Simulation summary

crystal & symmetry & case & method & remark & result \\
\hline
Ti5Ni5Ge6 & Pm & - & DFT-LDA & - & average DOS within approximately ±0.4 eV of the Fermi level 0.707 states/eV per atom \\
In3Ga2Te5 & C2/m & (010) surface, 8.5 Å film & HSE06 hybrid DFT & - & calculated bandgap 0.00 eV \\
SnGeSi10 & Pmm2 & Pb substituting for Si (site 8 of 10), 1 in 20 & AM05 & doubtful: it includes the strain energy of another functional's geometry & ΔE_sub 1.14 eV \\
TaRh2 & C2/m & - & optPBE-vdW & - & volume 15.5 Å^3/atom \\
cotunnite HfO2 & Pnma & substitutional silver on the hafnium site (Ag_{Hf}), substituted fraction x = 1/8 & r2SCAN meta-GGA & - & unit-cell edge length a 5.611 angstrom; b-axis lattice constant 3.328 angstrom; cell length c 6.461 angstrom; mean dopant–neighbour distance over the 9 closest atoms 2.395 angstrom; volumetric strain based on volume per atom 1.495 % \\
TaNb4VC3 & P1 & neutral missing carbon atom (Va_{C}) (next to 4 Nb and 2 Ta), 36 atoms/cell & GGA-PBEsol & - & average DOS within approximately ±0.4 eV of the Fermi level 0.518 states/eV per atom \\
Ba3W2O9 & R-3c & substitutional aluminum on the tungsten site (Al_{W}), substituted fraction x = 1/4 & PBEsol+SOC & - & net spin magnetisation per cell 2.998 μ_B; maximum site-projected spin moment 0.546 μ_B; largest orbital moment magnitude on any atom 0.002 μ_B \\
Ti3Ir2Zn3 & P-62m & neutral iridium-on-titanium antisite defect (Ir_{Ti}), 24 atoms/cell & GGA-PBEsol & - & average DOS within approximately ±0.4 eV of the Fermi level 0.587 states/eV per atom \\
Mg3S2Se & Immm & (010) surface plane, film 13.2 angstroms in thickness & HSE06 hybrid DFT & - & VBM depth below vacuum 5.61 eV \\
Hf3TaS2Se6 & P2/m & - & DFT-LDA & - & average DOS within approximately ±0.4 eV of the Fermi level 0.315 states/eV per atom \\
Rb2ThSnS4 & P2/m & Cs substituting for Rb (site 2 of 2), 1 in 8 & DD-PBE0 & - & calculated largest gap near E_F 2.327 eV; calculated HOMO-LUMO gap 2.327 eV \\
vacancy-ordered double perovskite Cs2ZrCl6 & - & (111) surface plane, film 12.0 angstroms in thickness & HSE06 hybrid DFT & - & average nearest-neighbour interatomic distance 2.739 angstrom; film thickness measured between the outermost atomic centers 9.031 angstrom; minimum nearest-neighbour distance 2.457 angstrom \\
W2B & I4/mcm & F substituting for B, 1 in 8 & r2SCAN meta-GGA & - & ΔE_sub 3.67 eV \\
AgCu2BiSe4 & Fmm2 & - & r2SCAN meta-GGA & - & unit-cell edge length a 8.248 angstrom; b-axis lattice constant 8.239 angstrom; cell length c 11.75 angstrom; mass density 6.321 g/cm^3; average nearest-neighbour interatomic distance 2.469 angstrom; mean interatomic distance between bismuth and its 4 nearest neighbouring atoms 2.742 angstrom \\
Ga2Al3As2Sb3 & R3m & (11-20) surface, 8.4 Å film & HSE12s & - & E_vac − E_CBM 3.95 eV \\
CoAsTe & P213 & - & DFT-LDA & doubtful: it includes the strain energy of another functional's geometry & formation enthalpy -0.34 eV/atom \\
GaSF & Pnnm & sheet, 4 layers & PBEsol+D3 & - & calculated bandgap 3.29 eV \\
pyrite-type RuO2 & - & substitutional silicon on the oxygen site (Si_{O}), with 12.5% silicon & r2SCAN+rVV10 & - & average DOS within approximately ±0.4 eV of the Fermi level 0.716 states/eV per atom \\
PdSn5 & Fmmm & Bi substituting for Sn (site 1 of 3), 1 in 20 & AM05 & - & average DOS within approximately ±0.4 eV of the Fermi level 0.438 states/eV per atom \\
Cu3Au-type VIr3 & - & substitutional zirconium on the vanadium site (Zr_{V}), with 25% zirconium & GGA-PBEsol & - & average DOS within approximately ±0.4 eV of the Fermi level 0.568 states/eV per atom \\
NbNiAs & Pnma & (100) surface plane, film 6.2 angstroms in thickness & HSE06 hybrid DFT & - & average DOS within approximately ±0.2 eV of the Fermi level 0.378 states/eV per atom \\
Zr4WZn3 & P4/mmm & (110) surface plane, film 7.1 angstroms in thickness & HSEsol & - & workfunction 4.30 eV \\
La4B2O2N3 & Cm & - & GGA-PBEsol & - & formation enthalpy -1.90 eV/atom \\
CoPt2Ni & R-3m & (11-20) surface plane, film 6.7 angstroms in thickness & vdW-DF-cx & - & workfunction 4.71 eV \\